Simulation summary

Crystal  Symmetry  Case  Theory  Remark  Principal ¹⁷⁷Hf hyperfine value (smallest in size) [MHz]  Principal ¹⁷⁷Hf hyperfine value (middle in size) [MHz]  Principal ¹⁷⁷Hf hyperfine value (largest in size) [MHz]
o-hafnium dioxide  Pca2<sub>1</sub>, no. 29  (F<sub>O</sub> + Sc<sub>Hf</sub>) complex, charge +1, spin 1/2, on the O site with 3 Hf at a mean 2.10 Å, about C1 symmetry, nucleus: Hf with 7 O at 2.09 to 2.21 Å, 2.14 Å from the atom with the most spin  HSE06 hybrid DFT  a lower, rearranged state exists; the electron may be partly the host's own; the isotropic part lacks core polarization  -19.4  -20.0  -22.1
HfZrO4  Pc  W on Hf's site next to a vacancy of O, polar orthorhombic phase, Hf and Zr in alternate (001) planes, charge +1, spin 1/2, on the O site with 2 Hf and 2 Zr at a mean 2.19 Å, about C1 symmetry, nucleus: Hf with 7 O at 2.04 to 2.24 Å, 3.5 Å from the atom with the most spin  HSE06 hybrid DFT  hardly checked against measurements for such a metal; the isotropic part lacks core polarization  14.9  15.5  17.5